Calculated properties

Formula & Case & Theory & Remark & Result \\
\hline
SiH$_{3}$N(CH$_{3}$)$_{2}$(a) → SiH$_{2}$N(CH$_{3}$)$_{2}$(a) + H(a) on the Mo(111) facet & - & r²SCAN+rVV10//rev-vdW-DF2 & the same calculation in rev-vdW-DF2 missed its lab check; it probably has a faster way to split & activation energy from the adsorbed reactant 0.03 eV; apparent activation energy relative to the gas-phase reactant -2.54 eV \\
the reaction (CH3)3CNH2* → CH3C(CH2)(CH3)NH2* + H* on W(110) & - & rev-vdW-DF2 & this method missed its lab check & activation energy from the adsorbed reactant 0.59 eV; apparent activation energy relative to the gas-phase reactant -0.83 eV \\
the reaction CH3CHCHC* → CH2CHCHC* + H* on Al-terminated Al3Ti(110) & - & rev-vdW-DF2 & this method missed its lab check & activation energy from the adsorbed reactant 1.16 eV \\
the reaction CuO(hfac)* → Cu(hfac)* + O* on Cu(111) & hfac: hexafluoroacetylacetonate & RPBE//rev-vdW-DF2 & - & activation energy from the adsorbed reactant 0.19 eV \\